Calculated properties

PZT 50/50 (Pb2ZrTiO6) (space group P4mm), ε_biax = -1% in the (001) plane; DFT-HSE06 (remark: doubtful: it includes the strain energy of another functional's geometry); strain energy: 0.793 meV atom⁻¹
Pd3Co5Fe8 (space group Cmm2), ε_biax = -3% in the (001) plane; PET-OMat-S (machine-learned potential); strain energy: 18.90 meV atom⁻¹; mean in-plane stress (negative in compression): -7.900 GPa
GeSi2O6 (space group C2), uniaxial strain ∥ [100]: +3%; DFT-PBE; strain energy: 2.424 meV atom⁻¹; σ_uniaxial (tensile > 0): 1.907 GPa
Pb4SnSe5 (space group I4/mmm), +1.6% uniaxial strain along [001], other dimensions held; GFN1-xTB (tight binding); strain energy: 5.420 meV atom⁻¹; σ_uniaxial (tensile > 0): 4.106 GPa
Na6S5O (space group P31m), ε_biax = +2.4% in the (0001) plane; DFT-PBEsol; strain energy: 4.631 meV atom⁻¹; mean in-plane stress (negative in compression): 1.415 GPa
ceria (CeO2) (space group Fm-3m), +2% uniaxial strain along [110], other dimensions held; PBE+D3(BJ); strain energy: 4.238 meV atom⁻¹; σ_uniaxial (tensile > 0): 4.876 GPa
InSc2YN4 (space group I4/mmm), shear strain of +2.25% between the [110] and [001] directions; DFT-r2SCAN; strain energy: 2.736 meV atom⁻¹; σ_shear: 3.046 GPa
Al3Ba3SiGe2 (space group R32), ε_biax = +1.5% in the (0001) plane; PET-MAD-S 1.6 (machine-learned potential); strain energy: 4.958 meV atom⁻¹; mean in-plane stress (negative in compression): 1.780 GPa